First-principles data

ZrAu3 in Pmmn, +3% biaxial strain in the (010) plane
functional: LDA
near-Fermi-level density of states (DOS, window half-width ≈ 0.2 eV): 0.545 states/eV per atom

Ni3Ir2PtCu9 in Cm
functional: PBEsol
net magnetic moment μ: 0.1 Bohr magnetons per atom

Mn4VFeTi2N2 in I4/mmm
functional: PET-OMat-S (machine-learned potential)
bulk modulus K: 202 GPa

Nb11Ta in Cmmm, pressure: 9 GPa
functional: r²SCAN
mean atomic volume: 17 Å3/atom

Hf3Nb2C3N2 in I4/mmm
functional: r²SCAN
elastic stiffness coefficient c33: 550.7 GPa
elastic stiffness coefficient c44: 163.0 GPa
ν_H: 0.220
polycrystalline longitudinal sound velocity: 6.886 km s⁻¹
aggregate shear-wave velocity V_S: 4.125 km s⁻¹
Debye temperature Θ_D from the average sound velocity: 599.1 K

Sr4Mg4SnPb3 in Pm, lattice fixed to that of Sr4Mg4Ga3Sn
functional: r²SCAN
near-Fermi-level density of states (DOS, window half-width ≈ 0.4 eV): 0.115 states/eV per atom

Hf3Co2Ga3 in P-62m
functional: r²SCAN
heat of formation: -0.5 eV/atom

CuAlTe2 in Pmn21
functional: SG4
bulk modulus K: 56 GPa